Simulation summary

crystal & space group & case & functional & electron effective mass m* [m_e] \\
\hline
HfZrO4 & Pmmn & +0.8% biaxial strain in the (001) plane & DFT-PBE & 0.95 \\